Simulation summary

Crystal  Space group  Case  Functional  Remark  Result
θ-Al2O3  C2/m  F on O's site next to N on O's site, charge -1, spin 1/2, on the O site with 3 Al at a mean 1.83 Å and the O site with 4 Al at a mean 1.93 Å, about C1 symmetry, nucleus: Al with 4 O at 1.78 to 1.85 Å, 2.6 Å from the atom with the most spin  PBEsol on HSE06 geometries  this charge is never the stable one  ²⁷Al C_Q 4.09 MHz; Voronoi atomic spin population ρ 0.164 electrons
wurtzite AlN  -  Li-Sc pair (Li_Al–Sc_Al), charge +1, spin 3/2, about Cs symmetry, nucleus: Al with 4 N at 1.87 to 1.89 Å, 5.1 Å from the atom with the most spin, mean of 2 alike  DFT-HSE06  -  ²⁷Al C_Q 3.73 MHz; quadrupolar asymmetry parameter η_Q 0.47; Voronoi atomic spin population ρ -0.004 electrons; integrated s spin density inside the atomic PAW sphere -0.003 electrons; spin-up minus spin-down p occupation in the atom's PAW sphere -0.005 electrons; N_d↑ − N_d↓ in the atom's PAW sphere 0.004 electrons